First-principles data

Within PBEsol, monoclinic Ge₃PbSe₂Sn₄Te₆ (space group Pm) is found to have a formation energy of -0.25 eV/atom.